Computed values

Nb4Ni3 [P6/mmm] by G₀W₀@r²SCAN => G0W0 electron lifetime at 2 eV 5.5 fs, inelastic mean free path (IMFP) of 2 eV electrons from G₀W₀ 1.7 nm, inelastic mean free path (IMFP) of 5 eV electrons from G₀W₀ 0.6 nm, τh at 2 eV (G₀W₀) 4.5 fs, G0W0 hole inelastic mean free path at 2 eV 0.9 nm